Q: What does r²SCAN give for the (101) surface of Mo5SiB2 (space group I4/mcm) (ending in half a plane of Si over Mo)?
A: The outer atoms move out from slab middle (Si) is 0.02 Å.

Q: What does r²SCAN give for a (110) slab of ErRh₃Si₂ (erbium rhodium silicide) (space group Imma, No. 74) (outermost layer a half layer of Rh, subsurface Si)?
A: The outer atoms move out from slab middle (Rh) is -0.27 Å.

Task: estimate the r²SCAN result for the intermetallic Nb₆MnRh(211) surface (space group Pm3̄, No. 200) (outermost layer 2 Nb, subsurface Nb₂MnRh).
Answer: outer atoms move out from slab middle (Nb) -0.25 Å

Task: estimate the r2SCAN+rVV10 result for the Ta₃SiTe₆(010) surface (space group Pnma, No. 62) (outermost layer 3 Te, subsurface Ta₃Si).
Answer: outer atoms move out from slab middle (Te) 0.00 Å

Q: What does r²SCAN give for the double perovskite Sr₂CaWO₆(101̄) surface (space group P2₁/c, No. 14) (outermost layer O, subsurface O)?
A: The outer atoms move out from slab middle (O) is -0.26 Å.

Task: estimate the r²SCAN result for the (110) surface of Ba3Ta5O15 (space group P4/mbm) (ending in half a plane of Ba over O).
Answer: outer atoms move out from slab middle (Ba) 0.04 Å

Q: What does r²SCAN give for a (103) slab of ScCu₂Si₂ (scandium copper silicide) (space group I4/mmm, No. 139) (outermost layer Cu, subsurface Si)?
A: The outer atoms move out from slab middle (Cu) is -0.29 Å.

Task: estimate the r²SCAN result for the AgAlSeS(010) surface (space group Cc, No. 9) (outermost layer S, subsurface Al).
Answer: outer atoms move out from slab middle (S) 0.29 Å

Q: What does r²SCAN give for the CaLa₃O₄Se₃(100) surface (space group Amm2, No. 38) (outermost layer a half layer of LaOSe, subsurface LaO)?
A: The outer atoms move out from slab middle (O) is -0.07 Å, the outer atoms move out from slab middle (La) is -0.24 Å and the outer atoms move out from slab middle (Se) is 0.10 Å.

Task: estimate the r²SCAN result for the beta-La₂WO₆(100) surface (outermost layer a half layer of La₄O₂, subsurface 4 O).
Answer: outer atoms move out from slab middle (O) 0.10 Å

Q: What does r²SCAN give for the intermetallic Cr₄Al₁₁(101̄) surface (space group P1̄, No. 2) (outermost layer Al, subsurface Al and CrAl₃)?
A: The outer atoms move out from slab middle (Al) is -0.12 Å.

Q: What does r2SCAN+U give for the LaFe₃(BO₃)₄(011̄2) surface (space group R32, No. 155) (outermost layer a half layer of O, subsurface FeB, a half layer of O and O)?
A: The outer atoms move out from slab middle (O) is -0.26 Å.